Simulation summary

Q: What does transition-state theory on optB88-vdW//r²SCAN+rVV10 give for the reaction [C4H9S]* + Mo(cht)(CO)3 → [C4H9S]Mo(cht)(CO)2* + CO (Mo(cht)(CO)3 = tricarbonyl(cycloheptatriene)molybdenum) at a full inhibitor layer of butanethiol (bound by BuSH → C4H9S* + ½ H2; 5.9 per nm²) on clean (110) facet of Mo (1.54 nm² cell, gas at 10 Pa) (remark: not checked against measurements; a higher saddle may lie on the way; a spectator ligand has slipped on or left its metal; from a constrained structure, not a true saddle; the products lie above the transition state; with estimated vibrations)?
A: The Arrhenius activation energy of the reaction from the adsorbed state (250 °C) is 2.76 eV, the log10 of the rate constant of the reaction from the adsorbed state in s⁻¹ (250 °C) is -16.9 and the log10 of the reaction probability per collision (250 °C) is -30.8.

Task: estimate the ωB97M-V//r²SCAN+rVV10 result for the reaction WF6 → WF5* + F* (opening one of the surface's Si-O bonds) on methylated a-SiO2 representing SiOCH, with surface densities of 2.8 nm⁻² for Si-CH3 and 1.4 nm⁻² for OH (1.45 nm² cell) (remark: r2SCAN+rVV10 missed its lab check on barriers; one patch of a glass that a learned potential made; the slab may have a lower form).
Answer: activation barrier (from the adsorbed state) 0.97 eV and transition-state energy (relative to the separated reactants) 0.48 eV

Task: estimate the ωB97X-D3(BJ) result for the gas-phase oxidative addition Cu(hfac) + H2 → CuH2(hfac) (hfac: hexafluoroacetylacetonate) (remark: a species has a lower, rearranged form; a species is a high-lying triplet, not what would really form).
Answer: reaction entropy at 298 K and 1 bar -86.7 J/(mol K) and zero-point contribution to the reaction enthalpy -2.7 kJ/mol

Q: What does r2SCAN give for heavily doped InAs (F-43m) with 3.12% substitution of In by C ([C] = 5.6×10²⁰ cm⁻³) (periodic array of neutral dopants, at the undoped r2SCAN+rVV10 lattice) (remark: not checked against measurements)?
A: The mean linear lattice strain if the cell were freed is -0.602 %, the linear lattice strain per dopant density is -10.84 Å³ and the computed change in the band gap from the dopants' lattice strain alone is 0.099 eV.